mBJ run on CSi15 (Amm2) finished: calculated band gap = 0.46 eV
LDA run on PbSiGe₂ (Pmm2, orthorhombic), +6.75% [100]/[001] shear strain finished: calculated band gap = 0.00 eV